Simulation summary

DFT-PBEsol predicts that MgSrO2 [I41/amd, tetragonal] has a highest Γ-point phonon frequency of the simulation cell of 473.0 1/cm.

DFT-r2SCAN gives Ti2InGa [P4/mmm] (on the lattice of Ti2InAl) a ρλ figure of merit for basal-plane transport of 9.231 10⁻¹⁶ Ω m² and a c-axis resistivity–mean free path product of 45.90 10⁻¹⁶ Ω m².

SevenNet-l3i5+D3(BJ) (machine-learned potential) predicts that Xe [P63/mmc, hexagonal] (pressure: 1.5 GPa) has a volume per atom of 52.1 Å^3/atom.

DFT-PBEsol gives CaTlO6Cl [P312] (remark: doubtful) an average ε∞ of 4.483 and a zero-frequency electronic refractive index (directional average) of 2.117.

DFT-PBEsol gives ordered Cd0.5Zn0.5S [Pmn21, orthorhombic] a static dielectric constant of 9.6.

DFT-PBEsol predicts that Cu3SrSO3 [Pm, monoclinic] has a density of states within about 0.4 eV of the Fermi energy of 0.288 states/eV per atom and a highest Γ-point phonon frequency of the simulation cell of 561.4 1/cm.

DFT-r2SCAN gives HfTeH2 [Pmn21, orthorhombic] a softest optical mode frequency at q = 0 (negative if unstable) of 46.85 1/cm.

PET-OMAD-S (machine-learned potential) gives GeSiS4 [I-4] a softest optical mode frequency at q = 0 (negative if unstable) of 99.26 1/cm.

DFT-PBEsol gives ordered In0.4Ga0.4Al0.2N [Imm2, orthorhombic] a formation enthalpy of -0.47 eV/atom.

DFT-r2SCAN gives ordered GeAs0.25P0.75 [I4mm, tetragonal] (pressure: 9 GPa) a volume per atom of 16.9 Å^3/atom.

BLYP gives Zr2Hf2As [P-3m1, trigonal] a formation enthalpy of -0.24 eV/atom.

DFT (LDA) predicts that CsClF2 [C2/m, monoclinic] has a computed bandgap of 3.50 eV.

GLLB-SC gives TlHF2 [R-3m, rhombohedral] (ε_[0001] = +1%, uniaxial) a computed bandgap of 7.27 eV.

r2SCAN+D3(BJ) predicts that Sn3S2Se4 [P3m1, trigonal] (ε_[0001] = +0.5%, uniaxial) has a computed minimum direct band gap of 1.302 eV.

DFT-r2SCAN predicts that Sn2Pb2MgSe5 [R3m, rhombohedral] (at the lattice parameters of MgCd2Sn2Se5) has a density of states within about 0.2 eV of the Fermi energy of 0.024 states/eV per atom.

DFT-r2SCAN predicts that BaRhAsO6 [P312] has a computed bandgap of 0.32 eV.

DFT-PBEsol predicts that WVTiSi6 [Fmm2, orthorhombic] has a formation enthalpy of -0.50 eV/atom.

r2SCAN-L predicts that PtPd4La [Cmmm, orthorhombic] has a computed bandgap of 0.00 eV.

PET-OMAD-S (machine-learned potential) predicts that CGe8Si3 [P3m1, trigonal] has a volume per atom of 20.0 Å^3/atom.

M06-2X predicts that CO2 [Pnma, orthorhombic] (pressure: 1 GPa) has a computed bandgap of 11.09 eV.

MACE-MPA-0 (machine-learned potential) predicts that Hf4AlN2Te [P-6m2] (remark: without LO-TO splitting) has a top zone-centre optical mode of 415 1/cm.

DFT-PBEsol predicts that PtMgLiSb [F-43m, cubic] has a density of states within about 0.2 eV of the Fermi energy of 0.122 states/eV per atom.

DFT-r2SCAN gives WHgN2 [P63/mmc, hexagonal] a density of states within about 0.2 eV of the Fermi energy of 0.375 states/eV per atom.

WC predicts that InWTi2 [P4/mmm, tetragonal] has a density of states within about 0.2 eV of the Fermi energy of 0.662 states/eV per atom and an average band velocity magnitude at EF of 3.375 10⁵ m/s.

DFT (LDA) gives Au (ε_[111] = +0.75%, uniaxial) a ρλ figure of merit for basal-plane transport of 8.480 10⁻¹⁶ Ω m² and a c-axis resistivity–mean free path product of 8.570 10⁻¹⁶ Ω m².

DFT-HSE06 gives ordered Ti0.5Zr0.5GeAs [P4mm, tetragonal] a softest optical mode frequency at q = 0 (negative if unstable) of 100.9 1/cm.

LAK predicts that SbAlO2S [P4mm, tetragonal] has a mh* (harmonic average over directions) of 0.552 m0.

HSEsol predicts that BiNaK2 [F-43m, cubic] has a computed bandgap of 0.48 eV.

DFT-r2SCAN predicts that LaGa3Al4 [P4/mmm] has a density of states within about 0.2 eV of the Fermi energy of 0.351 states/eV per atom.

DFT-HSE06 predicts that CsInBr2 [R-3m] (+1.5% biaxial strain in the (0001) plane) has a volume per atom of 43.8 Å^3/atom.

DFT-PBEsol predicts that ordered AlP0.2As0.4Sb0.4 [Imm2, orthorhombic] (remark: doubtful) has a static dielectric constant of 12.4.

DFT-PBEsol predicts that Bi2Sc6SbS3 [C2/m, monoclinic] (ε_[010] = -0.8%, uniaxial) has a softest optical mode frequency at q = 0 (negative if unstable) of 70.00 1/cm.